a mean-field microkinetic model on RPBE//rev-vdW-DF2 (worse than guessing on published processes) gives AB-type thermal ALD of Rh on Rh(100) (A = [RhCl(PF3)2]2, B = H2O) (doses: 10 Pa for 2 s then 100 Pa for 10 s, with 5 s purges) (remark: this model missed its lab check; saturation is unsure, as dense layers rebuild the surface; unlimited, CVD-like growth from an endless supply of gas) a net Rh loading per cycle at T = 400 °C of 8.7 atoms/nm².